Computed values

Sr4IrPd (C2/c) by HSE06 (remark: doubtful: it includes the strain energy of another functional's geometry) => E_form -0.29 eV atom⁻¹